Calculated properties

crystal & symmetry & system & functional & remark & result \\
\hline
ordered Rb₀.₇₅Na₀.₂₅I₂ & Cm & - & PET-OMAD-S (machine-learned potential) & - & arithmetic mean of the Voigt and Reuss shear moduli 1.88 GPa; isotropic Young's modulus in the Voigt–Reuss–Hill (VRH) scheme 5.27 GPa; polycrystalline Poisson's ratio ν (Hill average) 0.402; longitudinal acoustic velocity (polycrystalline average) 1.725 km/s; S-wave velocity of the polycrystalline material 0.700 km/s; θD^el 65.50 K \\
AlInBeSe₄ & I4̄ & - & PET-OMAD-S (machine-learned potential) & - & arithmetic mean of the Voigt and Reuss shear moduli 25.43 GPa; isotropic Young's modulus in the Voigt–Reuss–Hill (VRH) scheme 63.91 GPa; elastic modulus C11 65.65 GPa; elastic modulus C12 30.03 GPa; elastic modulus C13 34.80 GPa; elastic modulus C33 63.14 GPa \\
PN₂F₅ & P1 & - & rVV10 & - & arithmetic mean of the Voigt and Reuss shear moduli 2.49 GPa; isotropic Young's modulus in the Voigt–Reuss–Hill (VRH) scheme 6.66 GPa; polycrystalline Poisson's ratio ν (Hill average) 0.336 \\
Cs₂S₂O₅ & P1 & - & PBEsol & - & arithmetic mean of the Voigt and Reuss shear moduli 5.26 GPa; isotropic Young's modulus in the Voigt–Reuss–Hill (VRH) scheme 14.06 GPa; maximum zone-centre phonon frequency ω_max of the modelled cell 1092 1/cm; polycrystalline Poisson's ratio ν (Hill average) 0.336; longitudinal acoustic velocity (polycrystalline average) 2.548 km/s; S-wave velocity of the polycrystalline material 1.266 km/s \\
Zn₃Hg₃Se₂S₂Te₂ & Cm & - & PBEsol & - & arithmetic mean of the Voigt and Reuss shear moduli 19.27 GPa; isotropic Young's modulus in the Voigt–Reuss–Hill (VRH) scheme 51.74 GPa; maximum zone-centre phonon frequency ω_max of the modelled cell 293.4 1/cm; ΔE_mix vs. Cm Hg₃Zn₃Se₄Te₂ and Cm Hg₃Zn₃S₄Te₂ -6.527 meV per atom; polycrystalline Poisson's ratio ν (Hill average) 0.342; longitudinal acoustic velocity (polycrystalline average) 3.450 km/s \\
ZnRhMg & Imma & - & MACE-MPA-0 (machine-learned potential) & - & arithmetic mean of the Voigt and Reuss shear moduli 42.71 GPa; isotropic Young's modulus in the Voigt–Reuss–Hill (VRH) scheme 111.6 GPa; polycrystalline Poisson's ratio ν (Hill average) 0.307; longitudinal acoustic velocity (polycrystalline average) 4.827 km/s; S-wave velocity of the polycrystalline material 2.547 km/s; θD^el 335.1 K \\
SrRa₂SeS₂ & C2/c & - & PET-MAD-S 1.6+D3(BJ) (machine-learned potential) & - & arithmetic mean of the Voigt and Reuss shear moduli 23.71 GPa; isotropic Young's modulus in the Voigt–Reuss–Hill (VRH) scheme 60.91 GPa; maximum zone-centre phonon frequency ω_max of the modelled cell 236.6 1/cm; ΔE_mix vs. Immm Ra₂SrS₃ and Immm Ra₂SrSe₃ 6.344 meV per atom; polycrystalline Poisson's ratio ν (Hill average) 0.285; longitudinal acoustic velocity (polycrystalline average) 3.753 km/s \\
Mo₄Mn & R3̄m & - & PET-OMat-S (machine-learned potential) & not the ground state & arithmetic mean of the Voigt and Reuss shear moduli 96.94 GPa; isotropic Young's modulus in the Voigt–Reuss–Hill (VRH) scheme 253.6 GPa; elastic modulus C11 345.8 GPa; elastic modulus C12 155.4 GPa; elastic modulus C13 157.8 GPa; elastic modulus C33 343.9 GPa \\
AlTiB₄ & P6/mmm & 1/1 superlattice & PET-MAD-S 1.6 (machine-learned potential) & - & arithmetic mean of the Voigt and Reuss shear moduli 111.2 GPa; isotropic Young's modulus in the Voigt–Reuss–Hill (VRH) scheme 280.9 GPa; elastic modulus C11 506.5 GPa; elastic modulus C12 43.44 GPa; elastic modulus C13 82.04 GPa; elastic modulus C33 361.3 GPa \\
InAgAu₂ & P4/mmm & - & PET-OMAD-S (machine-learned potential) & - & arithmetic mean of the Voigt and Reuss shear moduli 15.35 GPa; isotropic Young's modulus in the Voigt–Reuss–Hill (VRH) scheme 44.07 GPa; polycrystalline Poisson's ratio ν (Hill average) 0.435; longitudinal acoustic velocity (polycrystalline average) 3.058 km/s; S-wave velocity of the polycrystalline material 1.036 km/s; θD^el 134.1 K \\
Ba5Sb2OTe & P4/mmm & - & MACE-MPA-0 (machine-learned potential) & - & arithmetic mean of the Voigt and Reuss shear moduli 17.81 GPa; isotropic Young's modulus in the Voigt–Reuss–Hill (VRH) scheme 45.07 GPa; elastic modulus C11 60.06 GPa; elastic modulus C12 18.22 GPa; elastic modulus C13 16.91 GPa; elastic modulus C33 63.76 GPa \\
Mg₃CaH₄P₄ & P2 & - & MACE-MPA-0 (machine-learned potential) & doubtful: it relaxed to a cell whose proportions differ from the given one's by over 8% & arithmetic mean of the Voigt and Reuss shear moduli 9.87 GPa; isotropic Young's modulus in the Voigt–Reuss–Hill (VRH) scheme 25.82 GPa; polycrystalline Poisson's ratio ν (Hill average) 0.308; longitudinal acoustic velocity (polycrystalline average) 4.422 km/s; S-wave velocity of the polycrystalline material 2.331 km/s; θD^el 294.2 K \\
ZrSnPtS6 & P3m1 & - & PET-OMAD-S+D3(BJ) (machine-learned potential) & doubtful: it relaxed to a cell whose proportions differ from the given one's by over 8% & arithmetic mean of the Voigt and Reuss shear moduli 33.24 GPa; isotropic Young's modulus in the Voigt–Reuss–Hill (VRH) scheme 83.36 GPa; elastic modulus C11 151.9 GPa; elastic modulus C12 45.35 GPa; elastic modulus C13 29.40 GPa; elastic modulus C33 57.88 GPa \\
Mg₂Ba₃As₄ & C2/m & - & PET-MAD-S 1.6 (machine-learned potential) & - & arithmetic mean of the Voigt and Reuss shear moduli 26.87 GPa; isotropic Young's modulus in the Voigt–Reuss–Hill (VRH) scheme 65.93 GPa; polycrystalline Poisson's ratio ν (Hill average) 0.227; longitudinal acoustic velocity (polycrystalline average) 4.017 km/s; S-wave velocity of the polycrystalline material 2.388 km/s; θD^el 254.0 K \\
Ba2ZrPtO6 & Fm-3m & - & PBEsol & - & arithmetic mean of the Voigt and Reuss shear moduli 93.51 GPa; isotropic Young's modulus in the Voigt–Reuss–Hill (VRH) scheme 238.5 GPa; elastic modulus C11 350.5 GPa; elastic modulus C12 89.87 GPa; elastic modulus C44 74.70 GPa \\
IrZr₅ & Cmmm & - & PET-OMat-S (machine-learned potential) & - & arithmetic mean of the Voigt and Reuss shear moduli 21.77 GPa; isotropic Young's modulus in the Voigt–Reuss–Hill (VRH) scheme 61.21 GPa; polycrystalline Poisson's ratio ν (Hill average) 0.406; longitudinal acoustic velocity (polycrystalline average) 3.974 km/s; S-wave velocity of the polycrystalline material 1.582 km/s; θD^el 194.6 K \\
Al₂Ga₂BP₅ & R3m & - & PET-OMat-S (machine-learned potential) & - & arithmetic mean of the Voigt and Reuss shear moduli 51.75 GPa; isotropic Young's modulus in the Voigt–Reuss–Hill (VRH) scheme 129.6 GPa; elastic modulus C11 155.6 GPa; elastic modulus C12 51.90 GPa; elastic modulus C13 44.32 GPa; elastic modulus C33 193.4 GPa \\
HgPbSn2Te4 & P2/m & - & PET-OMAD-S (machine-learned potential) & - & arithmetic mean of the Voigt and Reuss shear moduli 15.46 GPa; isotropic Young's modulus in the Voigt–Reuss–Hill (VRH) scheme 41.49 GPa; polycrystalline Poisson's ratio ν (Hill average) 0.342; longitudinal acoustic velocity (polycrystalline average) 2.865 km/s; S-wave velocity of the polycrystalline material 1.404 km/s; θD^el 150.1 K \\
Zn₃Sc₆Cd₂Mg & Cmmm & - & PET-MAD-S 1.6 (machine-learned potential) & - & arithmetic mean of the Voigt and Reuss shear moduli 38.52 GPa; isotropic Young's modulus in the Voigt–Reuss–Hill (VRH) scheme 97.32 GPa; maximum zone-centre phonon frequency ω_max of the modelled cell 263.7 1/cm; ΔE_mix vs. P4/mmm MgSc₂Zn and P4/mmm CdSc₂Zn -5.665 meV per atom; polycrystalline Poisson's ratio ν (Hill average) 0.263; longitudinal acoustic velocity (polycrystalline average) 4.966 km/s \\
ordered AlP₀.₂₅As₀.₂₅Sb₀.₅ & Pmm2 & - & SevenNet-l3i5 (machine-learned potential) & - & arithmetic mean of the Voigt and Reuss shear moduli 26.16 GPa; isotropic Young's modulus in the Voigt–Reuss–Hill (VRH) scheme 68.62 GPa; polycrystalline Poisson's ratio ν (Hill average) 0.311; Vickers hardness HV from an empirical formula 3.951 GPa; longitudinal acoustic velocity (polycrystalline average) 5.114 km/s; S-wave velocity of the polycrystalline material 2.677 km/s \\
ordered In₀.₅Ga₁.₅CuO₃ & C2/m & - & MACE-MPA-0 (machine-learned potential) & - & arithmetic mean of the Voigt and Reuss shear moduli 50.71 GPa; isotropic Young's modulus in the Voigt–Reuss–Hill (VRH) scheme 134.1 GPa; maximum zone-centre phonon frequency ω_max of the modelled cell 559.5 1/cm; polycrystalline Poisson's ratio ν (Hill average) 0.322; longitudinal acoustic velocity (polycrystalline average) 5.566 km/s; S-wave velocity of the polycrystalline material 2.851 km/s \\
NbIrCu4 & F-43m & - & PBEsol & - & arithmetic mean of the Voigt and Reuss shear moduli 98.79 GPa; isotropic Young's modulus in the Voigt–Reuss–Hill (VRH) scheme 259.0 GPa; elastic modulus C11 378.1 GPa; elastic modulus C12 153.4 GPa; elastic modulus C44 90.64 GPa; direction-averaged ρλ 41.90 10⁻¹⁶ Ω m² \\
Co₄AlNb & F4̄3m & - & r2SCAN & doubtful & arithmetic mean of the Voigt and Reuss shear moduli 23.92 GPa; isotropic Young's modulus in the Voigt–Reuss–Hill (VRH) scheme 68.84 GPa; elastic modulus C11 210.3 GPa; elastic modulus C12 177.7 GPa; elastic modulus C44 30.89 GPa; polycrystalline Poisson's ratio ν (Hill average) 0.439 \\
NiPd₂Ag₂ & P2/m & - & EAM (force field) & - & arithmetic mean of the Voigt and Reuss shear moduli 40.76 GPa; isotropic Young's modulus in the Voigt–Reuss–Hill (VRH) scheme 112.0 GPa; maximum zone-centre phonon frequency ω_max of the modelled cell 228.3 1/cm; ΔE_mix vs. R3̄m Pd₄Ni and R3̄m Ag₄Ni 54.12 meV per atom; polycrystalline Poisson's ratio ν (Hill average) 0.374; longitudinal acoustic velocity (polycrystalline average) 4.330 km/s \\